PBE+D4 gives ordered Al0.875Ga0.125Te0.5Se0.5 (R3m, rhombohedral) (remark: doubtful: it includes the strain energy of another functional's geometry) a formation energy referenced to the R3m phases of Al2TeSe and Ga2TeSe of 3.462 meV per atom.